First-principles data

trigonal Sr3Al3Ge2SbO14 (P321, no. 150), (10-10)-oriented surface, top layer O, then Sr by DFT-r2SCAN → surface energy 1.13 J/m²